Crystal  Space group  System  Method  Remark  Result
Ag11CuSn4  Pm  -3% biaxial strain in the (001) plane, other dimensions held  PBE  -  average nearest-neighbour interatomic distance 2.873 Å; minimum first-shell coordination distance d_min of Ag 2.830 Å; largest Ag–ligand distance in the first coordination shell 3.131 Å
TaSi5Ge6  P-4m2  at 4 gigapascals  r²SCAN+rVV10  -  average DOS within approximately ±0.4 eV of the Fermi level 0.283 states/eV per atom
RuMo2Si6  P-3m1  at 1.5 gigapascals  r2SCAN  -  relative change in volume ΔV/V_0 -0.850 %
YScAl2O6  P-3m1  on the lattice of YLuAl2O6  r2SCAN  without LO-TO splitting  top zone-centre optical mode 821 cm⁻¹